DFT results

With r2SCAN molecular dynamics, we obtain for the recoil ejection of NH2 from the surface of AlN(0001) with 0.75 ML NH$_{2}$ and 0.25 ML NH$_{3}$ on top Al sites (single trajectory, recoil energy 5.31 eV, whole NH$_{2}$ group kicked along the outward surface normal, 1 N–Al bond to the surface, group's N atom 0.57 Å below the topmost atom, 1.00 nm² cell, 0 K) a peak force opposing NH$_{2}$ ejection of 2.55 eV/Å, a NH$_{2}$ height relative to its initial position at maximum force of 0.44 Å, a NH$_{2}$ exit angle relative to the normal as it clears the surface of 13 degrees, an E$_{trans}$,∥(NH$_{2}$) on clearing the surface of 0.03 eV, a kinetic energy of the NH$_{2}$ group about its centre of mass as it comes free of 0.03 eV and an E$_{k}$(slab) when the NH$_{2}$ gets clear of the surface of 0.27 eV.